Q: What does ωB97M-V//PBE0-D3(BJ) give for the gas-phase reaction [La(OMe)3]2 → 2 La(OMe)3 (remark: not checked against measurements)?
A: The dissociation enthalpy at 298 K is 207.7 kJ/mol, the reaction Gibbs free energy at 298 K and 1 bar is 153 kJ/mol, the reaction Gibbs free energy at 500 K and 1 bar is 113 kJ/mol and the reaction Gibbs free energy at 700 K and 1 bar is 73 kJ/mol.

Task: estimate the ωB97M(2)//PBE0-D3(BJ) result for the gas-phase reaction [InI3]2 → 2 InI3.
Answer: dissociation enthalpy at 298 K 100.5 kJ/mol

Task: estimate the ωB97M-V//PBE0-D3(BJ) result for the gas-phase reaction [Zn(NHtBu)2]2 → 2 Zn(NHtBu)2 (remark: not checked against measurements).
Answer: dissociation enthalpy at 298 K 159.9 kJ/mol, reaction Gibbs free energy at 298 K and 1 bar 92 kJ/mol, reaction Gibbs free energy at 500 K and 1 bar 44 kJ/mol and reaction Gibbs free energy at 700 K and 1 bar -4 kJ/mol

Q: What does PBE0-D3(BJ) give for the gas-phase reaction [CuBr]2 → 2 CuBr (remark: not checked against measurements)?
A: The dissociation enthalpy at 298 K is 217.2 kJ/mol and the ΔS_rxn at 298 K and 1 bar is 142 J/(mol K).

Task: estimate the PBE0-D3(BJ) result for the gas-phase reaction [Ba(OMe)2]2 → 2 Ba(OMe)2 (remark: not checked against measurements).
Answer: dissociation enthalpy at 298 K 188.6 kJ/mol and ΔS_rxn at 298 K and 1 bar 207 J/(mol K)

Q: What does r²SCAN-D4//PBE0-D3(BJ) give for the gas-phase reaction Al2(C2H5)6 → 2 Al(C2H5)3 (remark: not checked against measurements)?
A: The enthalpy of dissociation at 298 K is 101.7 kJ/mol.

Q: What does ωB97M(2)//PBE0-D3(BJ) give for the gas-phase reaction [GaMe2F]2 → 2 GaMe2F?
A: The dissociation enthalpy at 298 K is 159.9 kJ/mol.

Q: What does PBE0-D3(BJ) give for the gas-phase reaction [AlH2(OMe)]2 → 2 AlH2(OMe) (remark: not checked against measurements)?
A: The dissociation enthalpy at 298 K is 243.5 kJ/mol and the ΔS_rxn at 298 K and 1 bar is 193 J/(mol K).

Q: What does PBE0-D3(BJ) give for the gas-phase reaction [GaH2Cl]2 → 2 GaH2Cl (remark: not checked against measurements)?
A: The dissociation enthalpy at 298 K is 108.1 kJ/mol and the ΔS_rxn at 298 K and 1 bar is 159 J/(mol K).

Q: What does ωB97M(2)//PBE0-D3(BJ) give for the gas-phase reaction [GaMe]2 → 2 GaMe?
A: The dissociation enthalpy at 298 K is 25.1 kJ/mol.

Task: estimate the ωB97M-V//PBE0-D3(BJ) result for the gas-phase reaction [HfEt4]2 → 2 HfEt4 (remark: not checked against measurements).
Answer: dissociation enthalpy at 298 K 66.2 kJ/mol, reaction Gibbs free energy at 298 K and 1 bar -18 kJ/mol, reaction Gibbs free energy at 500 K and 1 bar -70 kJ/mol and reaction Gibbs free energy at 700 K and 1 bar -120 kJ/mol

Task: estimate the r²SCAN-D4//PBE0-D3(BJ) result for the gas-phase reaction [Y(SH)3]2 → 2 Y(SH)3 (remark: not checked against measurements).
Answer: dissociation enthalpy at 298 K 260.3 kJ/mol